We ran DFT-r2SCAN on Ge at the Σ17 (410)[001] symmetric tilt grain boundary in fcc Cu (one solute atom per 0.79 nm²) (remark: not checked against measurements) and found that its free-surface segregation energy from a substitutional site in bulk Cu (negative if bound) (solute left where the cleavage finds it) is -0.87 eV.